DFT results

DFT (r2SCAN) gives V₅WRu₄(110) surface (P4/mmm, No. 123) (8.5 Å slab) an E_vac − EF of 4.8 eV.

DFT (PBEsol) gives Ag on the In site in Pd₉In₂Sb (P4/mmm, No. 123) (on 1 of 8 sublattice sites) a density of electronic states g(E) within roughly 0.4 eV on either side of the Fermi level of 0.661 states/eV per atom.

DFT (PBEsol) predicts that a neutral missing Al atom (next to 4 Co and 4 Ni) in Co₂NiAl₃ (P4/mmm, No. 123) (24-atom supercell) has a density of electronic states g(E) within roughly 0.4 eV on either side of the Fermi level of 0.506 states/eV per atom.

PBEsol+DMFT predicts that Ge substituting for Pd in VPd3 (Pm-3m) (1 in 24) has a largest lasting magnetic moment of any d shell in the paramagnetic regime of 2.141 μB and a max. d-shell μ_inst of 2.646 μB.

HISS predicts that ordered In₀.₅Ga₀.₂₅Al₀.₂₅Te(100) surface (I4̄2m, No. 121) (16.6 Å slab) (remark: doubtful: the cells may differ in a second way, such as a distortion that only some of them made, so their differences needn't come from the stated change) has a theoretical energy band gap of 0.8 eV.

BEEF-vdW gives a neutral F vacancy (next to 1 Ni) in a sheet of NiBi2F8 (33-atom cell) (remark: doubtful) an ionization potential of 5.8 eV.

DFT (r2SCAN) predicts that a neutral missing Sc atom (14-fold site) in Sc₄CSb₂ (I4/mmm, No. 139) (35-atom supercell) has a density of electronic states g(E) within roughly 0.4 eV on either side of the Fermi level of 0.654 states/eV per atom.

rev-vdW-DF2 predicts that P substituting for Te (site 1 of 3) in Pt3PdTe8 (C2/m) (1 in 24) has a density of electronic states g(E) within roughly 0.4 eV on either side of the Fermi level of 0.385 states/eV per atom.

hybrid DFT (HSE06) gives CoAuAgSn₂ (P3m1, No. 156) a theoretical energy band gap of 0.0 eV.

hybrid DFT (HSE06) gives SrMg₂O₃(100) surface (Immm, No. 71) (6.7 Å slab) a mean nearest-neighbor separation of 2.045 Å, a height difference between the highest and lowest nuclei in the film of 5.175 Å and a shortest interatomic distance of 1.928 Å.

DFT (r2SCAN) gives a neutral O interstitial in HfNbMnCo (F-43m) (32-atom cell, from the pure elements) (remark: doubtful: it includes the strain energy of another functional's geometry) a defect formation enthalpy ΔHf of -3.1 eV.

DFT (r2SCAN) predicts that Ag on the Pt site in BaPtSi₃ (I4mm, No. 107) (on 1 of 5 sublattice sites) has a unit-cell parameter a of 4.456 Å, a unit cell dimension c of 10.08 Å, a mean dopant-site bond length (CN = 5) of 2.647 Å and a relative variation of the volume per atom of 1.480 %.